With GGA-PBEsol, we obtain for Ag1 Au1 Ge1 Mg1 S4 (I-4) a volume per atom of 21.6 Å³ per atom.

Calculations on Li5 P1 Te1 (P4/mmm) with PBEsol+D3(BJ) yield a directional harmonic mean hole mass ⟨1/m_h*⟩⁻¹ of 0.464 m₀.